First-principles data

intermetallic Pt₃CuAl₆ (P3m1, trigonal) | HSE | density of states within about 0.2 eV of the Fermi energy 0.162 states/eV per atom
potassium dysprosium vanadium oxide K₃DyV₂O₈ (P-3m1, trigonal), P dopant on an O site (2-fold site), 12.5% P | HSE (remark: not the ground state) | total spin magnetic moment of the cell 6 μB
intermetallic CaLa₂Pt₂ (100) (P4/mbm, tetragonal), 11.9 Å film | HISS+SOC | calculated electronic band gap 0.00 eV
SnPb4Se5S (C2/m) | r²SCAN | enthalpy of formation -0.49 eV/atom